## polar orthorhombic HfO₂ [#29], zirconium–zirconium defect pair (Zr_Hf–Zr_Hf), charge -1, spin 1/2, about C1 symmetry, nucleus: Hf with 7 O at 2.06 to 2.23 Å, 3.51 Å from the atom with the most spin
DD-PBE0 on HSE06 geometries results
remark: hardly checked against measurements for such a metal; the electron may be partly the host's own; the isotropic part lacks core polarization
isotropic hyperfine coupling constant of ¹⁷⁷Hf: 27.5 MHz
dipolar ¹⁷⁷Hf hyperfine coupling constant T (A∥ = a_iso + 2T): -0.73 MHz